crystal  space group  system  functional  result
Sb4S3SeTe2  -  sheet, +1.2% uniaxial strain in its plane, at right angles to a shortest lattice vector  PBEsol  ΔE vs. the undeformed cell 0.729 meV per atom; 2D uniaxial stress σ (positive in tension) 0.713 N/m
ZrRuC  P-62m  -1.2% biaxial strain parallel to (11-20)  PET-OMat-S (machine-learned potential)  ΔE vs. the undeformed cell 5.618 meV per atom; ⟨σ∥⟩ (tension positive) -5.817 GPa
In2AlAsSb2  Imm2  (100) plane strained biaxially by +3.6%, remaining dimensions unchanged  PET-OMAD-S+D3(BJ) (machine-learned potential)  ΔE vs. the undeformed cell 27.06 meV per atom; ⟨σ∥⟩ (tension positive) 3.793 GPa
TiBr3  -  2D sheet, uniaxial strain of -0.75% parallel to the shortest primitive vector  PET-OMat-S (machine-learned potential)  ΔE vs. the undeformed cell 0.127 meV per atom; 2D uniaxial stress σ (positive in tension) -0.125 N/m